Computed values

When the calcium aluminum oxide CaAl2O4 (P21/m) (biaxial ε_∥ = -0.8%, (001) plane) is calculated with DFT (r2SCAN) (remark: without LO-TO splitting), the highest-frequency Γ mode without LO–TO splitting is 781 cm⁻¹.